Simulation summary

## Al4AsP3 (P63mc)
DFT-PBEsol results
mass density: 2.720 g cm⁻³
mean distance to the closest neighbouring atom: 2.379 Å
a: 7.795 Å
c-axis length: 6.399 Å
mean interatomic distance between arsenic and its 4 nearest neighbouring atoms: 2.445 Å
mean interatomic distance between phosphorus and its 4 nearest neighbouring atoms: 2.373 Å

## Al2PSb (Cm)
DFT-PBE results
mass density: 3.423 g cm⁻³
mean distance to the closest neighbouring atom: 2.464 Å
a: 13.69 Å
unit-cell edge length b: 4.141 Å
c-axis length: 7.186 Å
β (conventional cell): 100.1 °